Compound, Theory, Remark, Result
gas-phase reaction Zr(NH2)3(NMe2) → Zr(NH2)2(NMe2) + NH2, CCSD(T)//PBE0-D3(BJ), not checked against measurements, bond dissociation enthalpy at 298 K 410.0 kJ/mol
the gas-phase reaction AlH → Al + H, ωB97M-V//PBE0-D3(BJ), not checked against measurements, bond dissociation enthalpy at 298 K 306.5 kJ/mol; Gibbs energy of reaction at 298 K and 1 bar 279 kJ/mol; Gibbs energy of reaction at 500 K and 1 bar 260 kJ/mol; Gibbs energy of reaction at 700 K and 1 bar 240 kJ/mol